First-principles data

bare W(110), C atom (in C6H6N; bonded to H and 2 C, and to 2 W of the surface) of the adsorbed product of the step aniline → NHPh* + H* (aniline dissociates at a bond to H), coverage 0.88 per nm² / PBEsol ΔSCF on r2SCAN+rVV10 geometries (remark: not checked against measurements; the product may have lower forms) / E$_B$(C 1s) + φ(adsorbate-free surface) − E$_B$(C 1s of aniline gas, site bonded to H and 2 C with heavy atoms at 1.39 and 1.40 Å) -0.44 eV
adsorbate-free Ir(111), C atom (in C2H5Zn; bonded to 3 H and C) of reacted ZnEt2 (split into C2H5Zn (on Ir) and C2H5 (on Ir)), adsorbed at a surface density of 0.98 × 10¹⁴ per cm² / RPBE ΔSCF on r2SCAN+rVV10 geometries (remark: not checked against measurements; other products may be lower) / C 1s core-level shift vs. C bonded to 3 H and C in gaseous DEZ (adsorbate-free surface work function added) -1.16 eV
amorphous SiO$_2$ with 4.1 OH groups/nm², C atom (in a molecule with no bond to the surface; bonded to 2 H and 2 C) of intact adsorbed Si(nPr)Cl3, adsorbed at a surface density of 0.69 × 10¹⁴ per cm² / r2SCAN ΔSCF on r2SCAN+rVV10 geometries (remark: not checked against measurements; one small patch, and a learned potential made the glass; the surface is metastable, as it has a lower form) / core-level C 1s binding-energy shift (relative to C bonded to 2 H and 2 C in gaseous Si(nPr)Cl3) -0.83 eV / initial-state part of the C 1s shift (relative to C bonded to 2 H and 2 C in gaseous Si(nPr)Cl3) -0.04 eV / final-state (screening) part of the C 1s shift (relative to C bonded to 2 H and 2 C in gaseous Si(nPr)Cl3) -0.79 eV
4H-silicon carbide, vacancy–nitrogen complex ($\mathrm{V_{C}}$–$\mathrm{N_{C}}$), 4H polytype, charge -1, on the C site with 4 Si at 1.89 Å and the C site with 4 Si at 1.88 to 1.90 Å, atom: C with 4 Si at 1.84 to 1.89 Å, 3.2 Å from the defect / PBEsol ΔSCF on r2SCAN geometries (remark: such values missed their lab check) / C 1s core-level shift relative to the same site in the perfect crystal -0.63 eV / C 1s BE shift referenced to the mean over C sites in the pristine host -0.60 eV
unpassivated silicon (100) in the p(2×2) tilted-dimer structure, C atom (bonded to 2 H, C and S) of intact adsorbed EtSH, adsorbed at a surface density of 0.85 × 10¹⁴ per cm² / HSE06 ΔSCF on r2SCAN+rVV10 geometries (remark: not checked against measurements; at best metastable, as a reacted form is lower; less sure, as electrons probably drifted into a level that the hole pulls down) / core-level C 1s binding-energy shift (relative to C bonded to 2 H, C and S in gaseous EtSH) -0.74 eV
β-Si3N4(0001) with 6.0 NH2 and 6.0 NH per nm², C atom (in C2H6Ga; bonded to 3 H and Ga; one of 2 alike) of the adsorbed product of the step N-H* + GaMe3 → N-GaMe2* + CH4, coverage 0.67 per nm² / HSE06 ΔSCF on r2SCAN+rVV10 geometries (remark: not checked against measurements; the product may have lower forms) / C 1s binding energy shift with respect to C bound to 3 H and one Ga in gaseous trimethylgallium -1.09 eV
bare Ru(0001), C atom (in C10H9Ru; bonded to H, 2 C and Ru; one of 7 alike) of reacted RuCp2 (split into C10H9Ru (on Ru) and H (on Ru)), coverage 0.99 per nm² / RPBE ΔSCF on r2SCAN+rVV10 geometries (remark: not checked against measurements; other products may be lower) / C 1s core-level shift relative to C bonded to H, 2 C and Ru in gas-phase RuCp2 (adsorbate-free surface's work function added) -0.84 eV
clean (100)-oriented TiN surface, C atom (in C4H12NSi; bonded to 3 H and N; one of 2 alike) of the adsorbed product of the step SiMe2(NMe2)2 → SiMe2(NMe2)* + NMe2*, adsorbed at a surface density of 0.86 × 10¹⁴ per cm² / r2SCAN ΔSCF on r2SCAN+rVV10 geometries (remark: not checked against measurements; the product may have lower forms; the hole is probably overscreened in this small cell) / vacuum-referenced C 1s binding-energy shift (work function of the adsorbate-free surface added) vs. gas-phase SiMe2(NMe2)2 (C bonded to 3 H and N) -1.80 eV / final-state (screening) part of the C 1s shift (relative to C bonded to 3 H and N in gaseous SiMe2(NMe2)2, after adding the adsorbate-free surface's work function) -1.95 eV
adsorbate-free Pt(111), C atom (in C3H9Si; bonded to 3 H and Si; one of 3 alike) of reacted SiMe3Cl (split into C3H9Si (on Pt) and Cl (on Pt)), adsorbed at a surface density of 0.94 × 10¹⁴ per cm² / PBEsol ΔSCF on r2SCAN+rVV10 geometries (remark: not checked against measurements; other products may be lower) / BE(C 1s) + Φ(adsorbate-free surface) − BE(C 1s, C bonded to 3 H and Si in SiMe3Cl gas) -1.43 eV
pristine (-111) facet of m-ZrO$_2$, C atom (bonded to O and Mo, and to O of the surface) of intact adsorbed Mo(CO)6, adsorbed at a surface density of 0.75 × 10¹⁴ per cm² / r2SCAN ΔSCF on r2SCAN+rVV10 geometries (remark: not checked against measurements) / core-level C 1s binding-energy shift (relative to C bonded to O and Mo in gaseous hexacarbonylmolybdenum) -1.42 eV / initial-state part of the C 1s shift (relative to C bonded to O and Mo in gaseous hexacarbonylmolybdenum) -0.10 eV / final-state (screening) part of the C 1s shift (relative to C bonded to O and Mo in gaseous hexacarbonylmolybdenum) -1.32 eV
adsorbate-free Mo(110), C atom (in C10H24MoN3; bonded to 3 H and C; one of 6 alike) of reacted Mo(NtBu)2(NMe2)2 (split into C10H24MoN3 (on Mo) and C2H6N (on Mo)), adsorbed at a surface density of 0.65 × 10¹⁴ per cm² / RPBE ΔSCF on r2SCAN+rVV10 geometries (remark: not checked against measurements; other products may be lower) / core-level C 1s binding-energy shift (relative to C bonded to 3 H and C in gaseous Mo(NtBu)2(NMe2)2, after adding the adsorbate-free surface's work function) -0.59 eV
amorphous Al$_2$O$_3$ with 7.2 OH groups/nm², C atom (bonded to 2 H, C and S) of intact adsorbed EtSH, adsorbed at a surface density of 0.90 × 10¹⁴ per cm² / r2SCAN ΔSCF on r2SCAN+rVV10 geometries (remark: not checked against measurements; one small patch, and a learned potential made the glass; the surface is metastable, as it has a lower form) / core-level C 1s binding-energy shift (relative to C bonded to 2 H, C and S in gaseous EtSH) -0.27 eV / initial-state part of the C 1s shift (relative to C bonded to 2 H, C and S in gaseous EtSH) 0.72 eV / final-state (screening) part of the C 1s shift (relative to C bonded to 2 H, C and S in gaseous EtSH) -0.99 eV
pristine NiSi(010) in the Pnma setting with b as the smallest lattice parameter, C atom (bonded to H, 2 C and Co; one of 2 alike) of intact adsorbed CoCp(CO)2, adsorbed at a surface density of 0.89 × 10¹⁴ per cm² / RPBE ΔSCF on r2SCAN+rVV10 geometries (remark: not checked against measurements; the thin slab distorts; the surface is metastable, as it has a lower form; partly dissociated, with a bond stretched by over 18%; a bond of the surface opens) / core-level C 1s binding-energy shift (relative to C bonded to H, 2 C and Co in gaseous CoCp(CO)2, after adding the adsorbate-free surface's work function) -2.20 eV
bare Cu(111), C atom (bonded to H, 2 C and Co; one of 5 alike) of intact adsorbed CoCp(CO)2, coverage 1.14 per nm² / r2SCAN ΔSCF on r2SCAN+rVV10 geometries (remark: not checked against measurements) / core-level C 1s binding-energy shift (relative to C bonded to H, 2 C and Co in gaseous CoCp(CO)2, after adding the adsorbate-free surface's work function) -1.54 eV / initial-state part of the C 1s shift (relative to C bonded to H, 2 C and Co in gaseous CoCp(CO)2, after adding the adsorbate-free surface's work function) 1.01 eV / final-state (screening) part of the C 1s shift (relative to C bonded to H, 2 C and Co in gaseous CoCp(CO)2, after adding the adsorbate-free surface's work function) -2.55 eV
bare RuAl(110), C atom (bonded to H, 2 C and Ru; one of 8 alike) of intact adsorbed RuCp2, coverage 1.00 per nm² / RPBE ΔSCF on r2SCAN+rVV10 geometries (remark: not checked against measurements; at best metastable, as a reacted form is lower; the hole is probably overscreened in this small cell; a charge-transfer final state, so the main line may lie higher) / C 1s core-level shift relative to C bonded to H, 2 C and Ru in gas-phase RuCp2 (adsorbate-free surface's work function added) -0.15 eV
monoclinic hafnia (P2$_1$/c), carbon on the oxygen site, charge +4, on the O site with 3 Hf at 2.04 to 2.14 Å, atom: C with 2 O at 1.31 to 1.33 Å and 2 Hf at 2.38 to 2.62 Å, part of the defect / r2SCAN ΔSCF (remark: such values missed their lab check; less sure, as charge may have moved towards the hole) / C 1s core-level binding energy shift relative to interstitial C in charge state +4 -2.96 eV / final-state component of the C 1s CLS (vs. C_i with q = +4) -0.53 eV
cubic diamond (carbon), hydrogen–nitrogen complex ($\mathrm{H_{i}}$–$\mathrm{N_{C}}$), charge 0, atom: C with 1 N at 1.45 Å and 3 C at 1.51 to 1.56 Å, 1.5 Å from the defect / PBEsol ΔSCF on r2SCAN geometries (remark: such values missed their lab check) / ΔE$_B$(C 1s) relative to the perfect crystal 0.93 eV
clean amorphous InGaZnO$_4$, C atom (bonded to H, C and 2 Co) of intact adsorbed dicobalt hexacarbonyl tert-butylacetylene, adsorbed at a surface density of 0.86 × 10¹⁴ per cm² / r2SCAN ΔSCF on r2SCAN+rVV10 geometries (remark: not checked against measurements; one small patch, and a learned potential made the glass) / core-level C 1s binding-energy shift (relative to C bonded to H, C and 2 Co in gaseous CCTBA) -0.19 eV / initial-state part of the C 1s shift (relative to C bonded to H, C and 2 Co in gaseous CCTBA) 0.71 eV / final-state (screening) part of the C 1s shift (relative to C bonded to H, C and 2 Co in gaseous CCTBA) -0.90 eV
bare C54-TiSi2(001), C atom (bonded to 3 H and C) of intact adsorbed EtCOOH, coverage 0.64 per nm² / r2SCAN ΔSCF on r2SCAN+rVV10 geometries (remark: not checked against measurements; the thin slab distorts; the surface is metastable, as it has a lower form; a bond of the surface opens) / ΔBE (C 1s, adsorbate-free surface WF added) vs. C bonded to 3 H and C in EtCOOH gas -1.78 eV / initial-state part of the C 1s shift (relative to C bonded to 3 H and C in gaseous EtCOOH, after adding the adsorbate-free surface's work function) 0.31 eV / final-state (screening) part of the C 1s shift (relative to C bonded to 3 H and C in gaseous EtCOOH, after adding the adsorbate-free surface's work function) -2.09 eV
adsorbate-free Co(0001), C atom (bonded to 2 H, C and S) of intact adsorbed EtSH, adsorbed at a surface density of 1.19 × 10¹⁴ per cm² / r2SCAN ΔSCF on r2SCAN+rVV10 geometries (remark: not checked against measurements; at best metastable, as a reacted form is lower) / core-level C 1s binding-energy shift (relative to C bonded to 2 H, C and S in gaseous EtSH, after adding the adsorbate-free surface's work function) -1.37 eV / initial-state part of the C 1s shift (relative to C bonded to 2 H, C and S in gaseous EtSH, after adding the adsorbate-free surface's work function) 1.48 eV / final-state (screening) part of the C 1s shift (relative to C bonded to 2 H, C and S in gaseous EtSH, after adding the adsorbate-free surface's work function) -2.85 eV
hydroxylated anatase TiO2(001), with 4.7 terminal OH per nm², C atom (in C6H15O3Ti; bonded to 3 H and C; one of 4 alike) of the adsorbed product of the step O-Ti(OiPr)3* + H2O → O-Ti(OH)(OiPr)2* + iPrOH (earlier: Ti(OiPr)4 binds at O-H and loses OiPr as iPrOH), coverage 0.78 per nm² / PBEsol ΔSCF on r2SCAN+rVV10 geometries (remark: not checked against measurements; the real surface's full reconstruction is left out; the product may have lower forms) / core-level C 1s binding-energy shift (relative to C bonded to 3 H and C in gaseous Ti(OiPr)4) -0.29 eV
amorphous Si2N2O with 1.7 NH2, 3.4 OH and 3.4 NH per nm², C atom (in C5HF6O2, which has no bond to the surface; bonded to H and 2 C) of reacted hexafluoroacetylacetone (enol) (split into C5HF6O2 (with no bond to the surface) and H (on N)), adsorbed at a surface density of 0.85 × 10¹⁴ per cm² / HSE06 ΔSCF on r2SCAN+rVV10 geometries (remark: not checked against measurements; one small patch, and a learned potential made the glass; the surface is metastable, as it has a lower form; other products may be lower) / C 1s BE shift from C bonded to H and 2 C in Hhfac vapor -2.85 eV
adsorbate-free Rh(111), C atom (in CH; bonded to H, and to 3 Rh of the surface) of reacted CH2 (split into CH (on Rh) and H (on Rh)), adsorbed at a surface density of 1.01 × 10¹⁴ per cm² / PBEsol ΔSCF on r2SCAN+rVV10 geometries (remark: not checked against measurements; other products may be lower) / C 1s CLS relative to C coordinated to 4 H in an isolated CH$_4$ molecule, with the pre-adsorption surface work function added -1.94 eV